| formula | space group | method | Bader volume averaged over C sites [Å^3] | Bader volume averaged over H sites [Å^3] | Bader volume averaged over O sites [Å^3] | Bader volume averaged over N sites [Å^3] |
|---|---|---|---|---|---|---|
| C18H15N5O | P-1 | r2SCAN+rVV10 | 10.0 | 5.4 | 21.2 | 15.6 |